Simulation summary

Task: estimate the GGA-PBEsol result for a neutral Fe monovacancy (next to 8 Fe) in trigonal Fe7Al2 (P-3m1) (36-atom cell).
Answer: largest atomic shift in the host crystal 0.139 Å

Task: estimate the GGA-PBEsol result for neutral Y on the vanadium site in tetragonal YV2Pd9 (P4/mmm) (24-atom cell).
Answer: density of states N(E) averaged over approximately EF ± 0.4 eV 0.618 states/eV per atom and largest local magnetic moment (spin contribution) 1.054 μB

Q: What does r²SCAN give for tetragonal VPdAu(100) (I4mm) (11.0 Å film)?
A: The surface energy σ is 1.69 J/m2.

Q: What does GGA-PBEsol give for Al-site Zn (next to 3 Al, 1 Hf and 12 Mn) in trigonal HfMn8Al3 (P3m1) (1 in 9)?
A: The density of states N(E) averaged over approximately EF ± 0.4 eV is 1.050 states/eV per atom, the spin polarization P close to the Fermi level is 2.00 %, the cell spin magnetic moment is 1.761 μB and the largest local magnetic moment (spin contribution) is 0.827 μB.

Q: What does GGA-PBEsol give for the (11-20) surface of CaPdAgZn (R3m) (8.8 Å film)?
A: The work function is 3.87 eV.

Q: What does GGA-PBEsol give for Cs2InCrI6 (Fm-3m) (remark: not the ground state)?
A: The largest local magnetic moment (spin contribution) is 3.069 μB.

Q: What does MACE-MPA-0 (machine-learned potential) give for Cu substituting for Mn in Mn2Cr3GaS8 (R-3m) (1 in 4)?
A: The ΔE_sub is 0.28 eV.

Task: estimate the GGA-PBEsol result for orthorhombic RbO4Br(100) (Pnma) (4.7 Å film).
Answer: ionization energy 7.54 eV

Q: What does GGA-PBEsol give for CdZnTe2 (I-42d)?
A: The calculated density is 5.818 g/cm3, the average nearest-neighbor distance is 2.677 Å, the unit-cell parameter a is 6.295 Å, the lattice parameter c is 12.47 Å and the mean separation ⟨d⟩ between cadmium and its 4 closest neighbors is 2.807 Å.

Task: estimate the r²SCAN+SOC result for a neutral Mg vacancy (site 1 of 3) in Mg5Pt6Al (Immm) (24-atom cell, from the pure elements) (remark: doubtful: it includes the strain energy of another functional's geometry).
Answer: formation enthalpy 2.28 eV

Task: estimate the GGA-PBEsol result for cubic HfNiGe (F-43m) (remark: without LO-TO splitting).
Answer: highest-frequency Γ mode without LO–TO splitting 249 cm⁻¹

Task: estimate the optB88-vdW result for Hf-site Ta in tetragonal Mg2HfZrRh4 (P4/mmm) (1 in 4).
Answer: density of states N(E) averaged over approximately EF ± 0.4 eV 0.398 states/eV per atom